Relaxed structures from a DFT study of P on B's site at the B core of the 90° Shockley partial in BAs (F-43m)

They can include metastable forms and reference structures, such as a clean host or a free molecule. Learned potentials proposed many of the starting structures, and made any amorphous part.

The defect in the dipole's cell (As288B287P), relaxed in r2SCAN:
576
Lattice="16.5858 -16.6472 0.0114 18.557 16.6472 -0.0169 0 0 13.5337" pbc="T T T"
As 17.324 -14.206 0.028
B 19.233 -13.494 0.027
As 13.285 -11.455 0.02
As 19.149 -11.424 0.019
B 15.236 -10.745 0.022
B 21.063 -10.703 0.013
As 9.281 -8.699 0.018
As 15.206 -8.663 0.017
As 21.035 -8.653 0.01
B 11.257 -7.986 0.004
B 17.161 -7.968 0.016
As 17.184 -5.893 0.016
As 22.974 -5.933 0.004
B 24.912 -5.3 0.02
B 7.248 -5.212 0.013
B 13.277 -5.186 0.012
B 19.143 -5.201 0.013
As 24.938 -3.276 0.021
As 30.621 -3.191 0.017
As 7 -3.136 0.014
As 13.371 -3.1 0.013
As 19.227 -3.128 0.015
B 26.844 -2.596 0.034
B 3.201 -2.424 0.028
B 15.375 -2.413 0.014
B 21.189 -2.443 0.008
As 21.364 -0.367 0.001
As 32.307 -0.372 0.016
As 15.58 -0.337 0.026
B 30.341 0.284 0.04
B 0.987 0.355 0.039
B 17.56 0.352 0.011
As 17.794 2.424 0.012
As 29.986 2.358 0.024
As 6.472 2.524 0.01
As 12.069 2.559 0.025
B 25.816 2.98 0.005
B 19.783 3.115 0.011
B 31.928 3.115 0.016
B 14.006 3.181 0.01
As 25.844 5.105 0.002
As 14.078 5.234 0.008
As 19.888 5.19 0.009
B 27.838 5.822 0.005
B 16.022 5.907 0.006
B 21.873 5.867 0.01
As 16.051 7.969 0.006
As 21.9 7.952 0.007
B 12.19 8.65 0.007
B 23.873 8.634 0.009
B 17.993 8.662 0.004
As 12.177 10.692 0.016
As 17.97 10.733 0.003
As 23.838 10.728 0.005
B 14.096 11.4 0
B 19.91 11.432 0.003
As 19.826 13.508 0.005
B 15.929 14.189 0.003
As 2.983 -0.334 0.068
B 6.686 0.432 0.074
B 11.612 0.568 0.297
B 9.967 0.595 1.007
As 9.332 2.571 1.536
B 7.36 5.975 1.647
As 14.408 -14.22 1.716
B 16.331 -13.503 1.718
As 16.237 -11.432 1.712
As 22.036 -11.386 1.697
B 12.256 -10.797 1.711
B 18.17 -10.731 1.71
As 12.241 -8.688 1.704
As 18.138 -8.66 1.707
As 23.932 -8.643 1.679
B 8.29 -7.984 1.709
B 14.214 -7.978 1.71
B 20.077 -7.962 1.703
B 25.877 -8 1.696
As 25.875 -5.974 1.701
As 8.286 -5.857 1.71
As 14.24 -5.884 1.713
As 20.095 -5.899 1.704
B 27.795 -5.282 1.722
B 10.292 -5.189 1.665
B 16.219 -5.196 1.71
B 22.04 -5.221 1.697
As 22.107 -3.155 1.7
As 27.791 -3.239 1.732
As 4.21 -3.109 1.729
As 16.306 -3.116 1.716
B 24.054 -2.501 1.703
B 29.688 -2.507 1.713
B 18.288 -2.425 1.709
B 12.458 -2.349 1.701
As 29.374 -0.47 1.712
As 24.172 -0.408 1.692
As 18.462 -0.35 1.714
B 20.441 0.339 1.698
B 33.239 0.342 1.698
B 14.704 0.369 1.731
As 26.744 2.278 1.728
As 14.904 2.445 1.706
As 20.733 2.407 1.702
As 3.632 2.46 1.712
B 28.873 2.958 1.706
B 16.866 3.128 1.705
B 22.772 3.071 1.7
B 5.506 3.207 1.699
B 11.187 3.317 1.685
As 28.829 5.097 1.699
As 16.965 5.2 1.699
As 22.854 5.158 1.701
As 11.208 5.321 1.692
B 24.86 5.814 1.707
B 13.145 5.944 1.696
B 18.928 5.891 1.7
As 24.875 7.936 1.701
As 13.159 7.982 1.698
As 18.963 7.966 1.697
B 15.09 8.665 1.695
B 20.923 8.658 1.698
As 15.068 10.722 1.694
As 20.901 10.741 1.698
B 16.991 11.425 1.694
B 22.856 11.449 1.702
As 16.913 13.492 1.692
B 18.825 14.202 1.695
As 18.617 16.293 1.7
As 10.435 -3.095 1.771
B 6.161 -2.349 1.769
As 12.741 -0.275 1.776
B 26.182 0.256 1.786
B 3.954 0.382 1.772
As 6.021 -0.25 1.877
As 9.844 -0.231 3.035
B 9.396 -2.291 3.332
B 30.373 0.291 3.339
B 8.346 3.289 3.257
As 8.331 5.311 3.315
As 17.33 -14.204 3.41
B 19.237 -13.488 3.412
As 13.289 -11.456 3.401
As 19.151 -11.422 3.402
B 15.239 -10.745 3.402
B 21.068 -10.714 3.396
As 9.279 -8.699 3.402
As 15.208 -8.665 3.4
As 21.039 -8.659 3.392
B 11.253 -7.979 3.393
B 17.163 -7.969 3.398
B 22.97 -7.975 3.378
As 11.274 -5.864 3.396
As 17.187 -5.894 3.399
As 22.976 -5.935 3.386
B 24.917 -5.309 3.384
B 13.265 -5.171 3.407
B 19.145 -5.201 3.396
B 7.304 -5.12 3.406
As 24.934 -3.287 3.386
As 30.638 -3.194 3.394
As 13.342 -3.075 3.436
As 19.229 -3.13 3.397
As 7.291 -2.984 3.405
B 3.184 -2.429 3.415
B 15.361 -2.405 3.415
B 21.188 -2.446 3.393
As 21.344 -0.37 3.389
As 32.339 -0.37 3.389
As 2.966 -0.337 3.421
B 23.296 0.289 3.378
B 0.994 0.356 3.399
B 11.792 0.401 3.444
B 17.553 0.355 3.425
As 23.715 2.348 3.412
As 17.796 2.427 3.4
As 29.994 2.36 3.38
As 12.03 2.49 3.375
As 6.466 2.567 3.398
B 25.823 2.979 3.441
B 13.98 3.146 3.393
B 19.787 3.117 3.394
B 31.935 3.116 3.384
As 25.845 5.104 3.419
As 14.065 5.213 3.387
As 19.892 5.194 3.391
B 27.84 5.822 3.393
B 16.014 5.894 3.39
B 21.879 5.875 3.39
B 10.253 5.976 3.377
As 10.254 8 3.385
As 16.046 7.96 3.386
As 21.911 7.966 3.388
B 12.194 8.654 3.388
B 17.989 8.656 3.389
B 23.89 8.663 3.388
As 12.185 10.692 3.393
As 17.968 10.727 3.386
As 23.881 10.776 3.387
B 14.104 11.398 3.392
B 19.905 11.427 3.389
As 19.819 13.502 3.387
B 15.943 14.188 3.385
B 26.838 -2.597 3.454
As 15.553 -0.33 3.452
As 26.606 -0.592 3.658
B 6.923 0.571 3.7
B 8.565 0.564 4.405
As 24.281 -0.55 4.942
As 9.189 2.528 4.929
As 29.539 -0.405 5.045
B 7.369 5.962 5.032
As 14.404 -14.224 5.098
B 16.33 -13.506 5.102
As 16.236 -11.434 5.096
As 22.037 -11.382 5.093
B 12.284 -10.761 5.091
B 18.17 -10.733 5.094
As 12.258 -8.668 5.086
As 18.137 -8.663 5.091
As 23.938 -8.644 5.065
B 8.288 -7.978 5.092
B 14.224 -7.967 5.09
B 20.076 -7.966 5.085
B 25.875 -7.979 5.083
As 8.289 -5.855 5.092
As 14.248 -5.881 5.093
As 20.093 -5.906 5.086
As 25.877 -5.948 5.088
B 27.814 -5.299 5.101
B 16.226 -5.194 5.091
B 22.036 -5.233 5.078
B 10.273 -5.134 5.076
As 27.807 -3.268 5.117
As 22.098 -3.182 5.08
As 4.219 -3.124 5.09
As 16.319 -3.118 5.097
As 10.301 -3.012 5.071
B 24.038 -2.562 5.069
B 29.675 -2.503 5.079
B 6.152 -2.364 5.092
B 18.301 -2.424 5.091
B 12.347 -2.344 5.131
As 18.494 -0.35 5.102
B 20.47 0.344 5.088
B 33.27 0.343 5.076
B 3.843 0.375 5.125
As 26.997 2.327 5.125
As 14.887 2.444 5.095
As 20.733 2.414 5.088
As 3.635 2.464 5.092
B 16.86 3.125 5.089
B 22.755 3.089 5.085
B 28.966 3.072 5.087
B 5.517 3.22 5.094
B 11.129 3.182 5.061
As 11.177 5.243 5.062
As 16.963 5.199 5.084
As 22.849 5.172 5.084
As 28.883 5.159 5.082
B 24.849 5.844 5.089
B 13.122 5.907 5.076
B 18.929 5.888 5.083
As 13.147 7.958 5.076
As 18.963 7.963 5.081
As 24.872 7.953 5.082
B 15.086 8.644 5.077
B 20.923 8.654 5.081
As 15.072 10.699 5.073
As 20.901 10.736 5.078
B 16.993 11.418 5.078
B 22.853 11.441 5.078
As 16.924 13.489 5.074
B 18.837 14.201 5.082
As 18.654 16.296 5.086
As 5.794 -0.282 5.175
As 12.5 -0.255 5.247
B 27.572 0.288 5.217
B 14.579 0.376 5.152
As 8.672 -0.262 6.406
B 9.126 -2.322 6.671
As 21.437 -0.375 6.744
B 23.473 0.294 6.717
B 30.42 0.291 6.739
As 23.756 2.361 6.747
B 8.343 3.263 6.66
As 8.322 5.291 6.716
As 17.332 -14.205 6.797
B 19.24 -13.492 6.793
As 13.29 -11.452 6.786
As 19.154 -11.42 6.786
B 15.24 -10.742 6.788
B 21.069 -10.697 6.779
As 9.283 -8.69 6.784
As 15.209 -8.661 6.784
As 21.043 -8.643 6.777
B 11.257 -7.973 6.772
B 17.165 -7.966 6.783
B 22.979 -7.957 6.76
As 11.277 -5.865 6.756
As 17.189 -5.89 6.783
As 22.993 -5.909 6.77
B 24.938 -5.254 6.781
B 7.253 -5.173 6.78
B 13.269 -5.178 6.78
B 19.15 -5.199 6.779
As 24.975 -3.203 6.788
As 30.645 -3.219 6.758
As 7.186 -3.081 6.774
As 13.355 -3.09 6.782
As 19.239 -3.125 6.782
B 26.92 -2.586 6.829
B 3.213 -2.427 6.796
B 15.367 -2.412 6.783
B 21.209 -2.444 6.773
As 32.366 -0.376 6.763
As 2.994 -0.336 6.841
As 15.581 -0.337 6.797
B 1.005 0.355 6.815
B 6.74 0.401 6.843
B 17.568 0.353 6.785
As 17.797 2.425 6.782
As 30.002 2.363 6.783
As 6.489 2.495 6.774
As 12.066 2.559 6.791
B 25.833 3.004 6.772
B 19.789 3.115 6.781
B 31.941 3.119 6.781
B 14.001 3.183 6.777
As 25.851 5.121 6.767
As 14.077 5.234 6.773
As 19.891 5.19 6.777
B 27.843 5.834 6.768
B 16.021 5.908 6.774
B 21.876 5.869 6.778
B 10.249 5.953 6.75
As 10.252 7.985 6.756
As 16.051 7.968 6.772
As 21.905 7.955 6.775
B 12.194 8.638 6.769
B 23.875 8.648 6.775
B 17.994 8.662 6.772
As 12.187 10.673 6.776
As 17.974 10.732 6.771
As 23.856 10.745 6.771
B 14.107 11.378 6.759
B 19.913 11.432 6.772
As 19.836 13.507 6.774
B 15.946 14.18 6.763
As 27.226 -0.585 7.054
B 11.606 0.575 7.063
B 9.954 0.573 7.747
As 10.314 -3.01 8.344
As 29.477 -0.553 8.335
As 9.328 2.549 8.289
As 23.933 -8.642 8.445
B 10.28 -5.131 8.417
B 12.397 -2.347 8.45
B 7.361 5.974 8.408
As 14.41 -14.221 8.484
B 16.333 -13.503 8.485
As 16.238 -11.431 8.479
As 22.038 -11.389 8.46
B 12.258 -10.793 8.475
B 18.172 -10.729 8.476
As 12.242 -8.684 8.466
As 18.141 -8.658 8.473
B 8.291 -7.973 8.475
B 14.216 -7.975 8.476
B 20.081 -7.957 8.469
B 25.875 -7.996 8.459
As 25.875 -5.967 8.468
As 14.241 -5.881 8.473
As 20.103 -5.893 8.47
As 8.29 -5.847 8.463
B 27.812 -5.33 8.49
B 16.221 -5.194 8.475
B 22.052 -5.211 8.464
As 27.813 -3.312 8.518
As 4.238 -3.106 8.488
As 16.312 -3.114 8.477
As 22.128 -3.143 8.469
B 29.706 -2.579 8.457
B 24.082 -2.484 8.479
B 6.193 -2.36 8.497
B 18.3 -2.424 8.474
As 18.499 -0.351 8.473
As 24.26 -0.401 8.465
As 12.735 -0.277 8.533
B 20.51 0.337 8.461
B 33.236 0.341 8.467
B 3.961 0.38 8.54
B 14.698 0.37 8.495
As 26.748 2.309 8.504
As 14.902 2.446 8.47
As 20.754 2.406 8.466
As 3.636 2.459 8.477
B 28.876 2.97 8.467
B 16.865 3.13 8.472
B 22.792 3.064 8.467
B 5.51 3.203 8.452
B 11.178 3.313 8.45
As 28.832 5.107 8.461
As 16.965 5.201 8.466
As 22.862 5.157 8.465
As 11.205 5.316 8.457
B 24.863 5.825 8.473
B 13.143 5.94 8.462
B 18.929 5.892 8.466
As 24.877 7.945 8.464
As 13.159 7.976 8.465
As 18.964 7.967 8.465
B 15.09 8.662 8.464
B 20.924 8.66 8.464
As 15.069 10.717 8.463
As 20.906 10.743 8.464
B 16.992 11.421 8.462
B 22.861 11.453 8.463
As 16.914 13.488 8.459
B 18.826 14.2 8.462
As 18.618 16.291 8.472
As 6.023 -0.261 8.629
B 26.235 0.281 8.579
As 9.855 -0.226 9.777
B 9.392 -2.285 10.03
B 8.339 3.287 10.005
B 22.97 -7.972 10.143
As 11.273 -5.859 10.123
As 32.282 -0.381 10.129
B 30.256 0.294 10.123
As 29.969 2.369 10.148
As 12.029 2.49 10.137
B 31.925 3.108 10.149
As 8.33 5.311 10.078
B 10.251 5.974 10.14
As 10.252 7.998 10.15
As 23.881 10.776 10.149
As 17.327 -14.205 10.177
B 19.235 -13.488 10.175
As 13.283 -11.459 10.167
As 19.15 -11.422 10.167
B 15.236 -10.748 10.168
B 21.068 -10.714 10.158
As 9.281 -8.695 10.163
As 15.207 -8.667 10.165
As 21.039 -8.657 10.158
B 11.253 -7.975 10.154
B 17.164 -7.969 10.164
As 17.189 -5.893 10.163
As 22.978 -5.93 10.155
B 24.917 -5.296 10.155
B 13.264 -5.169 10.166
B 19.149 -5.199 10.162
B 7.304 -5.119 10.163
As 24.949 -3.268 10.166
As 30.631 -3.2 10.179
As 13.342 -3.072 10.158
As 19.239 -3.126 10.162
As 7.291 -2.982 10.157
B 26.864 -2.601 10.198
B 3.182 -2.429 10.163
B 15.363 -2.404 10.172
B 21.204 -2.441 10.162
As 21.402 -0.368 10.172
As 2.959 -0.337 10.183
As 15.56 -0.33 10.207
B 23.386 0.287 10.189
B 0.984 0.356 10.17
B 11.795 0.404 10.207
B 17.565 0.354 10.179
As 17.8 2.426 10.161
As 23.732 2.351 10.19
As 6.457 2.571 10.157
B 25.821 3.001 10.214
B 13.979 3.148 10.159
B 19.793 3.114 10.156
As 25.846 5.116 10.184
As 14.065 5.214 10.154
As 19.895 5.192 10.155
B 27.841 5.827 10.16
B 16.014 5.896 10.157
B 21.882 5.873 10.154
As 16.045 7.961 10.156
As 21.913 7.965 10.153
B 12.196 8.642 10.159
B 17.988 8.657 10.156
B 23.89 8.664 10.154
As 12.186 10.673 10.171
As 17.966 10.728 10.155
B 14.099 11.391 10.161
B 19.903 11.427 10.153
As 19.816 13.502 10.152
B 15.934 14.183 10.15
As 26.645 -0.589 10.35
B 6.903 0.574 10.436
B 8.549 0.594 11.094
As 10.409 -3.075 11.665
As 9.189 2.563 11.693
As 12.257 -8.67 11.847
As 23.934 -8.647 11.83
B 25.873 -7.985 11.848
As 8.286 -5.861 11.846
B 10.283 -5.178 11.832
B 22.032 -5.233 11.848
As 4.192 -3.126 11.848
B 6.123 -2.35 11.821
B 20.463 0.343 11.848
B 33.205 0.339 11.846
B 11.136 3.186 11.827
As 11.178 5.247 11.829
As 16.964 5.199 11.849
As 28.878 5.159 11.849
B 13.124 5.908 11.846
B 18.929 5.886 11.848
B 7.367 5.961 11.796
As 24.87 7.949 11.848
As 13.146 7.959 11.85
As 18.962 7.962 11.846
B 15.083 8.649 11.847
B 20.922 8.651 11.846
As 15.065 10.707 11.849
As 20.897 10.733 11.843
B 16.987 11.422 11.846
B 22.85 11.437 11.839
As 16.911 13.495 11.848
B 18.827 14.202 11.846
As 18.618 16.293 11.844
As 14.388 -14.225 11.866
B 16.32 -13.511 11.867
As 16.23 -11.437 11.863
As 22.032 -11.378 11.858
B 12.28 -10.763 11.858
B 18.166 -10.736 11.86
As 18.134 -8.665 11.857
B 8.289 -7.986 11.859
B 14.223 -7.968 11.855
B 20.073 -7.969 11.851
As 25.869 -5.956 11.856
As 14.248 -5.882 11.852
As 20.091 -5.907 11.853
B 27.804 -5.3 11.869
B 16.226 -5.195 11.855
As 27.786 -3.27 11.883
As 22.098 -3.178 11.854
As 16.318 -3.119 11.856
B 24.038 -2.563 11.86
B 29.649 -2.498 11.862
B 18.3 -2.424 11.853
B 12.402 -2.339 11.882
As 24.304 -0.542 11.878
As 29.459 -0.412 11.865
As 5.778 -0.269 11.924
As 18.492 -0.349 11.858
B 27.526 0.296 11.92
B 3.83 0.378 11.887
B 14.589 0.376 11.913
As 26.985 2.332 11.879
As 14.889 2.445 11.858
As 20.73 2.413 11.852
As 3.627 2.467 11.857
B 16.863 3.124 11.852
B 22.749 3.088 11.853
B 28.952 3.074 11.861
B 5.508 3.225 11.853
As 22.847 5.17 11.851
B 24.848 5.841 11.857
As 12.51 -0.25 12.004
As 8.634 -0.039 13.134
B 8.338 3.273 13.435
B 22.967 -7.973 13.527
As 11.289 -5.88 13.522
P 9.156 -2.302 13.467
As 26.619 -0.584 13.514
B 23.336 0.287 13.51
As 23.717 2.347 13.523
As 8.32 5.301 13.486
B 10.251 5.955 13.518
As 10.252 7.987 13.524
